We ran r²SCAN with HSE06 band edges on a Ba_La center in Ba2LaAg5S6 in C2/m, no. 12 and found that its transition level ε(0/-) measured from the VBM is 0.06 eV and its transition level ε(0/-) measured down from the CBM is 2.19 eV.

When a Va_S center in LaInGeS4 in P2_1, no. 4 (crystallographic site 2a located at 0.41, 0.52, 0.64) is calculated with HSE06 (remark: further charges may be stable), the transition level ε(2+/0) measured from the VBM is 0.43 eV and the transition level ε(2+/0) measured down from the CBM is 1.74 eV.

We ran DD-RSH-CAM on a Sn_Zn center in chalcopyrite ZnSnN2 (remark: further charges may be stable) and found that its transition level ε(2+/+) measured from the VBM is 1.22 eV, its transition level ε(2+/+) measured down from the CBM is 0.03 eV, its transition level ε(+/0) measured from the VBM is 1.25 eV and its transition level ε(+/0) measured down from the CBM is 0.00 eV.

We ran PBE0 on the Ca_Ga–Ga_i complex in beta-Ga2O3 in C2/m, no. 12 and found that its transition level ε(2+/0) measured from the VBM is 4.38 eV.

When Zr on Sc's site in Sc2Se2S in C2/m (site 4g at 0 0.34 0) is calculated with r²SCAN with HSE06 band edges, the transition level ε(+/0) measured from the VBM is 1.52 eV and the transition level ε(+/0) measured down from the CBM is 0.01 eV.

We ran HSE06 on a Sb_Ge center in Mg2GeO4 in Fd-3m, no. 227 and found that its transition level ε(+/0) measured from the VBM is 3.85 eV, its transition level ε(+/0) measured down from the CBM is 1.37 eV, its transition level ε(0/-) measured from the VBM is 4.59 eV and its transition level ε(0/-) measured down from the CBM is 0.63 eV.

We ran r²SCAN with HSE06 band edges on a Nb_Te center in K2TeO3 in P-3, no. 147 and found that its transition level ε(+/0) measured from the VBM is 3.75 eV, its transition level ε(+/0) measured down from the CBM is 1.01 eV, its transition level ε(0/-) measured from the VBM is 3.96 eV and its transition level ε(0/-) measured down from the CBM is 0.80 eV.

When a Rb_i center in RbCdCl3 in Pnma, no. 62 is calculated with r²SCAN+rVV10 with HSE06 band edges (remark: further charges may be stable), the transition level ε(+/0) measured from the VBM is 4.05 eV and the transition level ε(+/0) measured down from the CBM is 1.07 eV.